Simulation summary

Task: estimate the DFT (r2SCAN) result for C2EuO6Tl (space group C2/c, no. 15).
Answer: site-projected magnetic moment of Eu 6.03 μB